Crystal & Functional & Remark & Zero-frequency dielectric constant \\
\hline
amorphous Sb40Se38S22 & r2SCAN meta-GGA & a learned potential made the glass & 25.8 \\
melt-quenched amorphous germanium-selenium (37 at.% Ge and 63 at.% Se) & r2SCAN meta-GGA & a learned potential made the glass & 11.0 \\